{"compound": "MgYB4", "space_group": "#191", "system": "1/1 superlattice", "method": "MS-PBEl", "DOS within ~0.4 eV of EF [states/eV per atom]": 0.269}
{"compound": "Mg2SnK2Te4", "space_group": "#12", "system": "lattice fixed to that of Tl2SnMg2Te4", "method": "PET-OMat-S (machine-learned potential)", "remark": "without LO-TO splitting", "highest optical phonon frequency at Γ [cm^-1]": 293}
{"compound": "TiSrSb", "space_group": "#139", "system": "ε_biax = +0.5% in the (110) plane", "method": "MACE-MPA-0 (machine-learned potential)", "remark": "without LO-TO splitting", "highest optical phonon frequency at Γ [cm^-1]": 164}
{"compound": "Zr4CN", "space_group": "#65", "system": "ε_biax = +2% in the (010) plane", "method": "optB86b-vdW", "DOS within ~0.2 eV of EF [states/eV per atom]": 0.627, "E_strained − E_unstrained [meV/atom]": 13.60, "mean in-plane stress σ∥ (positive = tensile) [GPa]": 6.592}
{"compound": "Zn2CdMgTe4", "space_group": "#38", "method": "r²SCAN", "lattice constant a [angstrom]": 4.448, "lattice constant b [angstrom]": 8.883, "c-axis lattice parameter [angstrom]": 12.74, "density ρ [g/cm3]": 5.132, "mean nearest-neighbor separation [angstrom]": 2.702}
{"compound": "Ga2CuAgSe4", "space_group": "#82", "system": "at p = 6 GPa", "method": "LDA", "mean atomic volume [A^3/atom]": 20.8}
{"compound": "ZrSiO4", "space_group": "I-4m2", "method": "rSCAN", "computed Eg (direct) [eV]": 3.806}
{"compound": "AuK5O2S", "space_group": "#123", "method": "GGA-PBEsol", "minimum optical phonon frequency ω_min at the Γ point (imaginary modes negative) [cm^-1]": 48.94}
{"compound": "MnTlF6", "space_group": "#148", "method": "rMS-RPBEl", "computed energy band gap [eV]": 0.00}
{"compound": "AlTe", "space_group": "P63/mmc", "method": "r2SCAN+D3(BJ)", "mean atomic volume [A^3/atom]": 24.7}
{"compound": "Pt2NbS2Se4", "space_group": "#156", "method": "rVV10", "DOS within ~0.2 eV of EF [states/eV per atom]": 0.351, "Voigt–Reuss–Hill shear modulus [GPa]": 25.49, "Hill Young's modulus EH [GPa]": 64.29, "stiffness matrix element C11 [GPa]": 137.3, "stiffness matrix element C12 [GPa]": 42.00, "stiffness matrix element C13 [GPa]": 26.07}
{"compound": "Ru2BaBGe2", "space_group": "#123", "method": "PET-OMAD-S (machine-learned potential)", "remark": "without LO-TO splitting", "highest optical phonon frequency at Γ [cm^-1]": 565}
{"compound": "In2Ru", "space_group": "#123", "method": "HSE06", "minimum optical phonon frequency ω_min at the Γ point (imaginary modes negative) [cm^-1]": 91.97}
{"compound": "PtNa2Se2", "space_group": "#36", "method": "evGW@r2SCAN", "computed energy band gap [eV]": 2.31}
{"compound": "CdNSe2S", "space_group": "#2", "method": "HSE06+D3(BJ)", "DOS within ~0.4 eV of EF [states/eV per atom]": 0.136, "ΔH_mix relative to CdNSe3 (R-3) and CdNS3 (R-3) [meV/atom]": -4.276}
{"compound": "ZrNbAl", "space_group": "P63/mmc", "method": "HSE06", "mean atomic volume [A^3/atom]": 18.6}
{"compound": "MoPt", "space_group": "Pmma", "system": "+1% uniaxial strain along [001]", "method": "MEAM (force field)", "remark": "without LO-TO splitting", "highest optical phonon frequency at Γ [cm^-1]": 335}
{"compound": "cadmium tin nitride", "space_group": "#122", "system": "lattice fixed to that of CdGeN2", "method": "GGA-PBEsol", "remark": "without LO-TO splitting", "highest optical phonon frequency at Γ [cm^-1]": 795}
{"compound": "TiVMo6", "space_group": "P4/mmm", "method": "PET-MAD-S 1.6 (machine-learned potential)", "minimum optical phonon frequency ω_min at the Γ point (imaginary modes negative) [cm^-1]": 142.1}
{"compound": "AgTiZr2", "space_group": "#123", "method": "WC", "DOS within ~0.2 eV of EF [states/eV per atom]": 0.819, "average electron speed at the Fermi level [10⁵ m/s]": 2.635}
{"compound": "VMo4TaC3", "space_group": "#156", "method": "GGA-PBEsol", "density ρ [g/cm3]": 9.846, "mean nearest-neighbor separation [angstrom]": 2.089, "lattice constant a [angstrom]": 3.021, "c-axis lattice parameter [angstrom]": 13.90, "⟨d⟩ from the Mo site to its 3 NNs [angstrom]": 2.100}
{"compound": "LuRbTe2", "space_group": "#166", "method": "LMBJ", "computed Eg (direct) [eV]": 3.054}
{"compound": "In3Hg2Au3Te8", "space_group": "#81", "method": "GGA-PBEsol", "mean atomic volume [A^3/atom]": 33.1}
{"compound": "Al4InPAs4", "space_group": "#160", "system": "under uniaxial strain of -0.75% in the [0001] direction", "method": "GGA-PBEsol", "E_strained − E_unstrained [meV/atom]": 0.497, "uniaxial stress σ (positive in tension) [GPa]": -0.909}